DFT results

When a slab model of the (010) surface of BiIn (film thickness ~8 Å, plane indexed on the ordered lattice, Tl replacing the outermost In atoms) is calculated with DFT (r2SCAN) (remark: doubtful), the work function φ is 4.22 eV.

When the (110) surface of Al₅Fe₃ [P4/mmm, #123] (d_slab = 6.2 Å) is calculated with DFT-PBEsol, the surface energy is 2.12 J/m².